DFT results

Calculations on an O vacancy with added 2 H near the interface of amorphous HfO2 on amorphous SiO2 (0.3 Å into the amorphous HfO2 from interface 1) with HISS (remark: one site in one model; not checked against measurements) yield an E_bind(2 H) referenced to free atoms, positive for binding, q = +1 for both initial and final states of 4.00 eV, an E_bind(2 H) referenced to free atoms, positive for binding, q = 0 for both initial and final states of 5.22 eV and an energy required to remove 2 H as free atoms, with E_F at the CBM of amorphous HfO2 of 7.63 eV.

With HSE, we obtain for an O vacancy with added 2 H near the interface of amorphous Al2O3 on amorphous InGaZnO4 (1.6 Å into the amorphous InGaZnO4 from interface 2) (remark: one site in one model; includes a wider rearrangement of the stack; a lower structure may be missing; not checked against measurements) an E_bind(2 H) referenced to free atoms, positive for binding, q = +2 for both initial and final states of 4.93 eV and an energy required to remove 2 H as free atoms, with E_F at the CBM of amorphous InGaZnO4 of 4.93 eV.

Calculations on missing O atom with 2 H atoms added, near the boundary of amorphous SiO2 on amorphous InGaZnO4 (depth in a-InGaZnO4 = 2.2 Å, relative to interface 1) with HSE (remark: one site in one model; a lower structure may be missing; the passivant doesn't stay bonded at the defect; includes a wider rearrangement of the stack; an unsure charge correction; not checked against measurements) yield an energy released on binding 2 free H atoms, for E_F = E_VBM of amorphous InGaZnO4 of 11.40 eV and a total detachment energy of 2 H to free atoms, Fermi level at midgap of amorphous InGaZnO4 of 8.78 eV.

With HISS, we obtain for an O vacancy with added 2 H near the interface of SiO2 on the polar faces of 4H-SiC (0.9 Å deep in amorphous SiO2 measured from interface 1, SiO2 on the (0001) Si face of 4H-SiC) (remark: one site in one model; not checked against measurements) an E_bind(2 H) referenced to free atoms, positive for binding, q = +1 for both initial and final states of 4.73 eV, an E_bind(2 H) referenced to free atoms, positive for binding, q = 0 for both initial and final states of 4.86 eV, a binding energy (positive if bound) relative to 2 free H atoms (Fermi level at mid-gap of 4H-SiC) of 4.86 eV and a binding energy (positive if bound) relative to 2 free H atoms (Fermi level at the CBM of 4H-SiC) of 4.86 eV.